First-principles data

formula  case  functional  remark  intensity-weighted band center in the harmonic approximation [cm^-1]
amorphous SiO2 with 4.1 OH/nm²  band of the scissor of CH2 bonded to two C (2 modes per cell) at the reacting site after the step O-H* + SiMe3(NC4H8) → O-SiMe2(NC4H8)* + CH4, slab model with a cell area of 1.5 nm²  rev-vdW-DF2  such values missed their lab check in r2SCAN+rVV10; one small patch, and a learned potential made the glass; the product may have lower forms  1439